We ran r²SCAN on Mg₄Ag₂Ga₅ [P2/m, monoclinic] and found that its unscreened free-carrier plasma energy ħω_p is 6.82 eV, its lowest of the three principal unscreened plasma energies is 5.84 eV, its lowest-energy plasmon is 12.00 eV, its localised surface plasmon Q factor (−ε_1/ε_2) for 633 nm light is 1.2, its total solar absorptance of an opaque surface is 17 % and its VLT (10 nm film) is 15 %.

We ran r²SCAN on Sc₄GaSbN [Cmcm, orthorhombic] and found that its mean Bader basin volume V_Bader of Sc is 12.0 Å³, its mean Bader basin volume V_Bader of Ga is 35.5 Å³, its mean Bader basin volume V_Bader of Sb is 38.9 Å³ and its mean Bader basin volume V_Bader of N is 13.8 Å³.

We ran r²SCAN on ZrCoAl₅ [P4/mmm, tetragonal] and found that its real part of the relative permittivity at 633 nm is 3.2 and its imaginary part of the dielectric constant at a wavelength of 633 nm is 17.

We ran r²SCAN on La₃Co₂Al₃ [C2/m, monoclinic] and found that its absorption cross section per particle volume (C_abs/V) for a small sphere immersed in water, 400 to 700 nm is 14 μm²/μm³ and its absorption cross section per particle volume (C_abs/V) for a small sphere immersed in water, 700 to 1350 nm is 5.1 μm²/μm³.

We ran r2SCAN+rVV10 on La₄IrSe₂S [P2/m, monoclinic] and found that its B_0 is 71 GPa.

When Ag4Ir6O19 [Imm2] is calculated with r²SCAN, the formation enthalpy is -0.6 eV atom⁻¹.

When Ba₃Fe₂O₅Br₂ [I2₁3, cubic] is calculated with r2SCAN+U, the m*_DOS (electrons) is 23 m₀, the 300 K effective density of conduction-band states N_C is 2.8e+21 cm⁻³, the energy separation to the next conduction band of the same spin is 0.00 eV, the hole effective mass m_h* is 11 m₀, the density-of-states mass m_d* for holes is 11 m₀ and the N_v at room temperature is 9.6e+20 cm⁻³.

When MnNi₃Ga₂ [P3̄m1, trigonal] is calculated with r²SCAN, the magnetization M is 0.0 Bohr magnetons per atom.

When BaTaO3 [Pm-3m] is calculated with r²SCAN, the mean Bader basin volume V_Bader of Ba is 21.1 Å³, the mean Bader basin volume V_Bader of Ta is 10.1 Å³ and the mean Bader basin volume V_Bader of O is 12.4 Å³.

When Cs₃Er(PO₄)₂ [P3̄m1, trigonal] is calculated with r²SCAN, the VB1–VB2 splitting is 0.00 eV.

We ran r²SCAN on Ti5Ru6Al [Immm] (remark: metallic, and in good metals electrons carry most of the heat) and found that its B/G is 1.96, its longitudinal sound velocity v_L is 6.74 km s⁻¹, its S-wave velocity V_S is 3.72 km s⁻¹, its average acoustic velocity is 4.14 km s⁻¹, its Debye temperature θ_D is 509 K and its minimum phonon thermal conductivity is 1.3 W m⁻¹ K⁻¹.

When C₁₉H₁₆O₃ [P1̄, triclinic] is calculated with HSE06, the theoretical band-gap energy is 2.4 eV.

When TlFeCrS₃ [P2₁/m, monoclinic] is calculated with HSE06, the theoretical band-gap energy is 0.2 eV.

We ran r2SCAN+rVV10 on AlTeI [C2/m] and found that its formation enthalpy is -0.6 eV atom⁻¹.

We ran HSE06 on Rb₂TbYS₄ [P2/m, monoclinic] (remark: 4f levels left out) and found that its theoretical band-gap energy is 3.2 eV.

We ran r²SCAN on SrPt₂Al [Pnma, orthorhombic] and found that its mean Bader basin volume V_Bader of Sr is 18.0 Å³, its mean Bader basin volume V_Bader of Pt is 30.1 Å³ and its mean Bader basin volume V_Bader of Al is 6.6 Å³.

When BaNdFe2O5 [Pmma] is calculated with HSE06 (remark: 4f levels left out), the theoretical smallest direct gap is 1.84 eV.

When MgHgSi₂P₄ [I4̄, tetragonal] is calculated with HSE06, the theoretical smallest direct gap is 2.21 eV, the theoretical band gap including spin-orbit coupling is 2.19 eV and the theoretical lowest direct bandgap including spin-orbit interaction is 2.20 eV.

When ZrAgAl₂ [P4/mmm, tetragonal] is calculated with r²SCAN, the optical reflectivity R at 450 nm is 49 %, the optical reflectivity R at 550 nm is 44 %, the optical reflectivity R at 633 nm is 43 % and the optical reflectivity R at 650 nm is 44 %.

When RuSbP [P2₁/c, monoclinic] is calculated with r²SCAN, the formation enthalpy is -0.4 eV atom⁻¹.

When Zr₅Pb₃O [P6₃/mcm, hexagonal] is calculated with r²SCAN, the resistivity × MFP, worst axis is 36.7 ×10⁻¹⁶ Ω m².

We ran r²SCAN on PbRhIO₆ [P312, trigonal] and found that its mean Bader basin volume V_Bader of Pb is 21.9 Å³, its mean Bader basin volume V_Bader of Rh is 12.0 Å³, its mean Bader basin volume V_Bader of I is 9.2 Å³ and its mean Bader basin volume V_Bader of O is 14.1 Å³.

We ran r²SCAN on Y3IrIn5 [P-62m] and found that its Y 4d orbital occupancy per atom is 2.0, its normalized first moment of the occupied Y 4d projected density of states about E_F is -1.94 eV, its Ir 5d orbital occupancy per atom is 8.1, its normalized first moment of the occupied Ir 5d projected density of states about E_F is -2.28 eV, its In 5s orbital occupancy per atom is 1.0 and its normalized first moment of the occupied In 5s projected density of states about E_F is -6.04 eV.

We ran r²SCAN on Ti₆Mo₂Zn [C2/m, monoclinic] and found that its formation enthalpy is -0.1 eV atom⁻¹.

When Mg₂OSe [Pmmn, orthorhombic] is calculated with r²SCAN, the ⟨q_Bader⟩(Mg) is 1.72 e, the ⟨q_Bader⟩(O) is -1.76 e and the ⟨q_Bader⟩(Se) is -1.68 e.

When Rb₂HAsO₄·6H₂O [Cc, monoclinic] is calculated with r2SCAN shifted to the HSE06 gap, the static refractive index n(0) is 1.48, the high-frequency relative permittivity is 2.20, the n(589 nm) is 1.49, the long-wavelength birefringence is 0.014, the birefringence at a wavelength of 589 nm is 0.014 and the V_d is 69.

When Tl₂Sn₂S₃ [C2/c, monoclinic] is calculated with r2SCAN+rVV10, the m*_DOS (electrons) is 0.39 m₀, the 300 K effective density of conduction-band states N_C is 6.1e+18 cm⁻³, the splitting between the lowest and second-lowest conduction bands is 0.47 eV, the hole effective mass m_h* is 0.77 m₀, the density-of-states mass m_d* for holes is 1.5 m₀ and the N_v at room temperature is 4.7e+19 cm⁻³.

When FeSi₄P₄ [P1, triclinic] is calculated with r²SCAN, the energy above the hull (EAH) is 0.0 meV atom⁻¹, the cohesive energy E_c is 4.36 eV atom⁻¹ and the density is 3.39 g/cm^3.

We ran r2SCAN+rVV10 on NaLuTe₂ [R3̄m, rhombohedral] and found that its electron effective mass is 0.45 m₀.

When MgMnInS₄ [Imma, orthorhombic] is calculated with r²SCAN, the magnitude of the Mn quadrupole coupling constant is 8.43 MHz, the highest Mn NQR frequency is 2.42 MHz, the EFG V_zz (In) is -2.79 ×10²¹ V/m², the asymmetry parameter of the electric field gradient at In is 0.22, the magnitude of the In quadrupole coupling constant is 52.1 MHz and the highest In NQR frequency is 8.65 MHz.

When RbCdSb [P6₃/mmc, hexagonal] is calculated with r2SCAN+rVV10, the EFG V_zz (Rb) is -1.30 ×10²¹ V/m², the asymmetry parameter of the electric field gradient at Rb is 0.00, the magnitude of the Rb quadrupole coupling constant is 4.20 MHz, the highest Rb NQR frequency is 2.10 MHz, the EFG V_zz (Cd) is 21.1 ×10²¹ V/m² and the asymmetry parameter of the electric field gradient at Cd is 0.00.

When RaAg₆F₁₂ [R3̄m, rhombohedral] is calculated with r²SCAN, the magnetization M is 0.0 Bohr magnetons per atom.